DFT (r2SCAN) run on Pt3In2Ga2 in C2/m, monoclinic finished: Pt 5d electron count per atom (filled states) = 9.0, occupied Pt 5d band centre relative to EF = -3.82 eV, In 5s electron count per atom (filled states) = 1.1, occupied In 5s band centre relative to EF = -5.76 eV, In 5p electron count per atom (filled states) = 1.9, occupied In 5p band centre relative to EF = -4.01 eV
DFT (r2SCAN) run on Y2Zr4In3N3 in C2/c, monoclinic finished: In 5p electron count per atom (filled states) = 2.3, occupied In 5p band centre relative to EF = -2.64 eV, N 2p electron count per atom (filled states) = 4.0, occupied N 2p band centre relative to EF = -4.89 eV